Computed values

Task: estimate the DFT (r2SCAN) result for Al3GaIn2N6 in P31m (P31m order with 67% unlike pairs).
Answer: computed electronic band gap 1.84 eV

Q: What does AM05 give for O6Pb2SnTi in Fm-3m?
A: The computed electronic band gap is 2.49 eV.

Task: estimate the hybrid DFT (HSE06) result for Cd2HgS2Se in P3m1.
Answer: computed electronic band gap 0.86 eV

Q: What does SCAN give for TiTaSi2 in Pmm2?
A: The computed electronic band gap is 0.00 eV.